DFT results

PBE gives a 2D sheet of S1 Sb1 Sc1 Se1 Te1 (+2% biaxial strain in its plane) (remark: doubtful) an electron affinity of 4.7 eV.

GW (G0W0 from PBEsol) gives PbSiS3 (R3c) (-2% uniaxial strain along [0001]) a theoretical minimum direct energy gap of 2.270 eV.

PET-MAD-S 1.6 (machine-learned potential) gives Al1 Tl3 (P-6m2) a V/N of 27 A^3/atom.

rSCAN gives zircon-type ScPO4 (I41/amd) (+1% biaxial strain in the (001) plane) (remark: doubtful) an effective mass of electrons of 4.73 m0.